According to GGA-PBE, HfZr<sub>2</sub>CN<sub>2</sub>(110) (space group I4mm, No. 107) (4.6 Å thick film) has a density of states within about 0.2 eV of the Fermi level of 0.400 states/eV per atom.
At the GGA-PBE level, LaGeSi(100) (space group I-4m2, No. 119) (6.4 Å thick film) shows a density of states within about 0.2 eV of the Fermi level of 0.586 states/eV per atom.